Within r2SCAN meta-GGA, Rb2TeO3 (rubidium tellurite) (space group No. 12) is found to have a net spin moment of 0.00 μB/atom.
Within GGA-PBE, KNa2VO4 (space group Pmn21) is found to have a net spin moment of 0.00 μB/atom.